Simulation summary

## gaseous In(OH2), name: aquaindium
ωB97X-D3(BJ) results
zero-point energy E_ZP: 0.615 eV

## gaseous YBr, name: yttrium monobromide
ωB97X-D3(BJ) results
zero-point energy E_ZP: 0.018 eV
harmonic frequency: 288 cm^-1